Calculations on a free-standing (001) film of 6 cation layers cut from tetragonal (P42/nmc) ZrO2 (indexed on a 3.6 × 3.6 × 5.2 Å cell, with 1 NH3 taken up on each face per 26 Å² cell) with r²SCAN+rVV10 (remark: not checked against measurements; the film left that phase as it relaxed, and what it became depends on the search; sensitive to the arrangement of H) yield a mean bond length of NH2 bound to 2 cations (at the face with the lower vacuum level) of 2.26 Å, a mean Bader charge of NH2 bound to 2 cations (at the face with the lower vacuum level) of -0.57 e, a mean bond length of O bound to 2 cations (at the face with the lower vacuum level) of 2.02 Å, a mean Bader charge of O bound to 2 cations (at the face with the lower vacuum level) of -1.28 e, a mean bond length of O bound to 3 cations (at the face with the lower vacuum level) of 2.15 Å and a mean Bader charge of O bound to 3 cations (at the face with the lower vacuum level) of -1.35 e.